At the vdW-DF-cx level, NaN3 (I4/mcm) shows a Debye temperature ΘD from the average sound velocity of 412.4 K.
According to DFT-PBEsol, Li2TiTeO6 (R3) has a Debye temperature ΘD from the average sound velocity of 426.2 K.